DFT results

transition state of the gas-phase silylation Al(CH3CH(CH3)O)(CH3)2 + SiH4 → Al(SiH3)(CH3)2 + CH3CH(CH3)OH, singlet path / ωB97X-D3(BJ) / bond-breaking Al···O distance: 1.85 Å / Mayer bond order of the breaking Al–O bond: 0.67 / bond-breaking H···Si distance: 1.89 Å / Mayer bond order of the breaking H–Si bond: 0.43 / Al···Si separation in the nascent bond: 2.67 Å / MBO of the forming Al–Si bond: 0.43
gas-phase reaction As(tBu)Cl2 → AsCl2 + tBu / CCSD(T)//PBE0-D3(BJ) / BDE at 298 K: 251.4 kJ mol⁻¹